Q: What does DFT-PBEsol give for L12-ordered AgAu3 (under biaxial strain of +1.5% in the (001) plane)?
A: The ρ is 17.09 g/cm^3, the mean nearest-neighbour distance is 2.868 Å, the smallest first-neighbour distance of gold is 2.868 Å, the longest Au bond length in the first coordination shell is 2.921 Å and the ε_⊥ (normal to the (001) plane) is -2.226 %.

Task: estimate the DFT (LDA) result for the tin lead sulfide SnPb3S4 [#6].
Answer: average volume per atom 24.8 Å³/atom